With DFT-HSE06, we obtain for the Cl_{O} defect in triclinic Cu2O4W (#2) (atomic position 2i: 0.49, 0.45, 0.66) a (0/+) level relative to the valence band maximum of 0.94 eV, a (0/+) level's depth below the conduction band minimum of 1.40 eV, a (−/0) level relative to the valence band maximum of 1.86 eV and a (−/0) level's depth below the conduction band minimum of 0.47 eV.
Calculations on the V_{K} defect in triclinic KLi4NbO5 (#2) with r2SCAN with HSE06 band edges (remark: further charges may be stable) yield a (−/0) level relative to the valence band maximum of 1.20 eV and a (−/0) level's depth below the conduction band minimum of 4.40 eV.
Calculations on In vacancy in Cu2HgIn2S5 (Cm) (site 2a at 0.79 0 0.81) with r2SCAN with HSE06 band edges (remark: further charges may be stable) yield a (3−/2−) level relative to the valence band maximum of 0.50 eV and a (3−/2−) level's depth below the conduction band minimum of 0.24 eV.
Calculations on the Si_{N} defect in rock-salt NSc (#225) (in the growth regime where the defect forms most readily) with r2SCAN with HSE06 band edges (remark: further charges may be stable) yield a midgap formation energy of 5.25 eV.
Calculations on Ge vacancy in chalcopyrite CdGeAs2 (I-42d) (in the growth that favours it most) with r2SCAN+rVV10 with HSE06 band edges yield a defect formation energy at the valence band maximum (q = +2) of 1.67 eV, a defect formation energy at the valence band maximum (q = +1) of 1.88 eV, a defect formation energy at the valence band maximum (q = 0) of 1.64 eV, a defect formation energy at the valence band maximum (q = -1) of 2.49 eV, a defect formation energy at the valence band maximum (q = -2) of 3.17 eV and a defect formation energy at the valence band maximum (q = -3) of 4.09 eV.
Calculations on a (110)-oriented surface of orthorhombic BiK2Sn (#57) (K termination above K and K) with r2SCAN+rVV10 yield a directionally averaged tensile surface stress of 0.2 N/m.
With DFT-HSE06, we obtain for interstitial molybdenum diffusion in anatase O2Ti (#141) (net charge +4) (remark: If the spin changes on the way, to 2 unpaired electrons, the barrier in r2SCAN could be as low as 1.45 eV; If the spin changes on the way, to 2 unpaired electrons, the barrier in HSE06 could be as low as 1.45 eV) a 3D migration barrier of 1.81 eV.
With DFT-r2SCAN, we obtain for a (013)-oriented surface of orthorhombic Si11Y8 (#44) (a half layer of Si termination above Y and Si) a WF of 3.76 eV.
With DFT-r2SCAN, we obtain for the (311) surface of Sc2TiRh5B2 (P4/mbm) (ending in half a plane of Rh over ScRhB) a WF of 4.16 eV.
Calculations on the Li_{Mg} defect in cubic ordered Mg0.25Hg0.75S (#215) (in the growth regime where the defect forms most readily) with r2SCAN+rVV10 with HSE06 band edges (remark: further charges may be stable) yield a midgap formation energy of 0.36 eV.
With DFT-r2SCAN, we obtain for O_{C}–B_{C} in 3C-CSi a lowest obtained energy ΔE_min at 4.36 Å defect spacing and charge +1, measured from the closest-pair configuration of 0.42 eV.
Calculations on cubic RhSbSe (#198) with r2SCAN with HSE06 band edges yield a p-type Fermi-level pinning energy relative to the valence band maximum of -0.21 eV and an n-type Fermi-level limit below the conduction band edge of -0.67 eV.